Crystal & Case & Theory & Remark & Hf–N distance (attacked atom to leaving atom) [Å] & Distance between the attacked Hf and the attacking H of the molecule [Å] & Distance between the attacking H of the molecule and the transferred H [Å] & r(leaving N···transferred H) [Å] \\
\hline
Hf$_{2}$Si$_{2}$O$_{5}$N$_{2}$ (amorphous) & reaction Hf-N + H2 → Hf-H + H-N of one molecule with one Hf-N bond, at one 2.05 Å bond picked for a low product, with the attacked Hf bonded to 3 N and 3 O, and the leaving N to 1 Si and 2 Hf at angles of 116° and 130° to the bond, with the molecule beside it, before it reacts & r2SCAN+rVV10 & a learned potential made the glass & 2.07 & 2.32 & 0.76 & 2.76 \\